compound	space group	system	functional	remark	result
CrTaC₂	P4/mmm, tetragonal	-	DFT-r2SCAN	-	electronic DOS in a window of about ±0.2 eV centered on the Fermi energy 0.238 states/eV per atom; average Fermi velocity 5.526 10⁵ m/s; spin polarisation of the electronic states near the Fermi level 28.51 %; maximum local spin moment 2.390 μB
In₃Ga₅Sb₈	P3m1, trigonal	neutral In vacancy (V_In) (site 3 of 3), 48 atoms per supercell	DFT (LDA)	doubtful: the moment doesn't fit the electron count, so bands are partly filled on this k-mesh	net magnetic moment of the simulation cell (spin only) 0.534 μB; maximum local spin moment 0.186 μB
Ta₄WC₂N₃	Cm, monoclinic	neutral antisite C on the N sublattice (C_N) (site 1 of 3), 30-atom host supercell, chemical potentials taken from the elemental phases	DFT-HSE06	doubtful: it includes the strain energy of another functional's geometry	E_form 2.13 eV
Mg₄VO₅ (001) surface	I4/m, tetragonal	6.4 Å thin film	DFT-HSE06	not the ground state	maximum local spin moment 2.413 μB
Mg₂HgZn₂Te₅	Imm2, orthorhombic	neutral Te vacancy (V_Te) (next to 2 Hg and 2 Zn), 30-atom host supercell, chemical potentials taken from the elemental phases	DFT-PBEsol	-	E_form 1.76 eV
K₂Cu₃Ge₅O₁₄	P1̄, triclinic	Ga substituting for Ge (Ga_Ge) (site 3 of 3), site fraction 1/5	DFT-r2SCAN	-	cell length a 6.183 Å; b 7.197 Å; length of lattice vector c 7.828 Å; average bond length at the dopant site (4 nearest neighbors) 1.833 Å; ΔV/V (per-atom volumes) -0.731 %
GdCuO₃ (100) surface	Pnma, orthorhombic	6.2 Å thin film	DFT-PBEsol	-	magnetic moment per atom 1.40 μB per atom
Pt₆Ni₅Zn (001) surface	Immm, orthorhombic	5.7 Å thin film	DFT-PBEsol	doubtful: the k-mesh, or the interpolation on it, may be too coarse	magnetic moment per atom 0.35 μB per atom
NaAuO2	Cmcm	(100) surface, 5.4 Å film	DFT-PBEsol	-	VBM depth below vacuum 4.40 eV
HfZrCS	P3̄m1, trigonal	neutral antisite S on the C sublattice (S_C) (next to 6 Zr), 32 atoms per supercell	DFT-r2SCAN	-	electronic DOS in a window of about ±0.4 eV centered on the Fermi energy 0.264 states/eV per atom
ScGaAlN3	Cmc21	-	B3LYP	-	theoretical largest energy gap near the Fermi level 4.608 eV; theoretical E_gap (HOMO-LUMO) 4.608 eV
Ba2NbN3	C2/c	neutral N vacancy (site 2 of 4), 24-atom cell, from the pure elements	r2SCAN+D3(BJ)-ATM	doubtful: it includes the strain energy of another functional's geometry	E_form 3.78 eV